## trigonal CsKSeF6 in P312, Se_i× center, 27-atom cell, μi = μi(pure element)
LDA results
remark: doubtful: it includes the strain energy of another functional's geometry
formation energy: 3.3 eV

## TaSn3S7Se in P3m1, neutral Se-on-S antisite (site 7 of 7), 36-atom cell, from the pure elements
r2SCAN+D3(BJ)-ATM results
formation energy: 0.3 eV